Simulation summary

Compound & Case & Method & Remark & Classical capture barrier from the configuration-coordinate curves (electron capture at charge 0) [eV] & Marcus capture barrier (electron capture at charge 0) [eV] \\
\hline
monoclinic hafnium oxide & Si at the Hf position neighboring Si at the Hf position, net magnetization 0 μB (q = 0), 1 μB (q = -1) & DD-r2SCAN & one charge is never the lowest (negative U); one vibration describes it poorly; from an extrapolated curve; such barriers missed their lab check, and real ones can be far lower & 0.42 & 0.18 \\